Task: estimate the rev-vdW-DF2 result for a single antimony solute atom on a substitutional site 2.3 Å below the (10-11) surface of ruthenium.
Answer: Sb height above the topmost atoms of the clean surface -2.26 Å, off-centre displacement of the antimony atom 0.02 Å, shortest Sb–Ru distance 2.69 Å, Sb Bader charge 0.58 e and maximum displacement of the host atoms 0.16 Å

Q: What does rev-vdW-DF2 give for Sb_Ni in NiAl(100) (Al-terminated, site depth 4.3 Å)?
A: The Sb height above the topmost atoms of the clean surface is -4.04 Å, the off-centre displacement of the antimony atom is 0.27 Å, the shortest Sb–Ni distance is 2.57 Å, the shortest Sb–Al distance is 2.75 Å, the Sb Bader charge is -1.11 e and the maximum displacement of the host atoms is 0.54 Å.